Computed values

Within PBEsol, Ca2CdO3 (space group Immm) is found to have a frequency of the lowest Γ-point optical mode (negative values denote imaginary frequencies) of 117.0 cm-1, a mean high-frequency relative permittivity of 4.528 and a n_avg (long-wavelength limit, mean over directions) of 2.128.

Co3 Sn1 Y3 (space group Cmcm) was studied in MACE-MPA-0 (machine-learned potential), where its frequency of the lowest Γ-point optical mode (negative values denote imaginary frequencies) equals 51.98 cm-1.

Within MACE-MPA-0+D3(BJ) (machine-learned potential), C2 K1 O6 Sc1 (space group R-3) is found to have a frequency of the lowest Γ-point optical mode (negative values denote imaginary frequencies) of 98.51 cm-1.

Cu2 S2 Se2 Si1 Zn1 (space group Fmm2) was studied in MACE-MPA-0 (machine-learned potential), where its frequency of the lowest Γ-point optical mode (negative values denote imaginary frequencies) equals 68.79 cm-1.